BeZn₄Se₃Te₂ [Imm2, no. 44] | PBEsol | calculated lowest direct band-gap energy E_dir: 1.192 eV
RbLaSe₂ [R3̄m, no. 166] | M11 | calculated lowest direct band-gap energy E_dir: 7.919 eV